Na2Si2O5 in P4/mmm, +1% biaxial strain in the (100) plane / MACE-MPA-0+D3(BJ) (machine-learned potential) / total energy per atom referenced to zero strain 0.454 meV per atom / average in-plane normal stress (+ tensile, − compressive) 0.591 GPa
Zr2PtNiSi4 in Pm, monoclinic, +1% biaxial strain in the (001) plane / LDA / mean density of states in a window of roughly ±0.2 eV centred on EF 0.307 states/eV per atom
PdNi3Si4 in Pm, monoclinic / LDA / V/N 12 Å³/atom
VAlO3 in R-3, -1.5% biaxial strain in the (0001) plane / MACE-MPA-0 (machine-learned potential) / total energy per atom referenced to zero strain 5.535 meV per atom / average in-plane normal stress (+ tensile, − compressive) -6.177 GPa
HfNb2MoSi4 in Pmmm, at 10 GPa / PET-OMAD-S (machine-learned potential) / V/N 15 Å³/atom
W3Mo in P2/m, monoclinic, -1.6% biaxial strain in the (100) plane / rev-vdW-DF2 / mean density of states in a window of roughly ±0.2 eV centred on EF 0.495 states/eV per atom / mean Fermi speed 7.460 10⁵ m/s
Sc3AlO6 in Cm, +1.6% uniaxial strain along [010] / PBE / total energy per atom referenced to zero strain 2.157 meV per atom / applied uniaxial stress (σ > 0 for tension) 3.944 GPa
TiSSe in P-3m1, trigonal / PBE+D3(BJ) / K0 45 GPa
Ge2SiN4 in P21/m, +2% uniaxial strain along [001] / PBE / maximum distance from Ge to its first-shell neighbors 1.882 Å / average transverse strain -0.551 %
PbSnCTe in R3m, rhombohedral, +1% uniaxial strain along [11-20] / rev-vdW-DF2 / a-axis length 3.509 Å / lattice parameter c 28.11 Å / mass per unit volume 7.673 g cm⁻³ / average nearest-neighbor distance 2.399 Å / shortest center-to-vertex distance in the Pb coordination polyhedron 2.408 Å / maximum distance from Pb to its first-shell neighbors 2.408 Å
Ga2AlAs3 in Imm2, orthorhombic / PBEsol / K0 70 GPa
ZrNbAu2 in Amm2, orthorhombic / PET-OMat-S (machine-learned potential) / V/N 19 Å³/atom